Calculated properties

Formula, Symmetry, System, Method, Remark, Magnetic moment per atom [Bohr magnetons per atom], experiment
Fe2Co5Pt3, P3m1, -, LDA, -, 1.3, -
VCr3F12, I4/mmm, -, r2SCAN, -, 0.3, -
MnTe, P63/mmc, +1.5% shear strain between [0001] and [1-100], rSCAN, -, 0.0, -
MnNiP, P-62m, +0.8% equibiaxial strain in (0001), PBE, -, 0.8, -
LiV4Cr3O12, P1, -, r2SCAN, -, 0.8, -
Re2S2SeTe, P3m1, -, PBE+D3(BJ), -, 0.1, -
CaCdFe4O8, R3m, using the CaZnFe4O8 cell parameters, PBE, -, 0.6, -
NiO, R-3m, -2.4% strain applied along the [0001] axis, PBEsol, -, 0.0, -
MnTiO3-II, -, at 2 GPa, BLYP, -, 0.0, -
V2Ir3Cu3, P-4m2, -, PBEsol, -, 0.2, -
rhombohedral Cr2S3, -, -, r2SCAN, -, 0.0, -
wurtzite MnO, -, ferromagnetic, PBEsol, -, 2.5, -
CrIr3, Pm-3m, -, PBE, -, 0.3, -
FeCo6Pt, P4/mmm, +1.5% equibiaxial strain in (110), revPBE, -, 1.6, -
Fe4Ni, Fmmm, -, PBEsol, -, 1.9, Fe0.8Ni0.2 (alloy): saturation moment per atom 2.22 μB
FeBi, Cmcm, -, PBEsol, not the ground state, 0.0, -